Simulation summary

compound	symmetry	functional	number of electrons in occupied 3d states per Cu atom	DOS-weighted average of E − E_F over occupied Cu 3d states [eV]	number of electrons in occupied 3d states per Mn atom	DOS-weighted average of E − E_F over occupied Mn 3d states [eV]	number of electrons in occupied 5s states per Te atom	DOS-weighted average of E − E_F over occupied Te 5s states [eV]
SrCuMnTe3	Cmcm	r2SCAN+rVV10	9.8	-2.55	5.4	-3.54	1.9	-11.23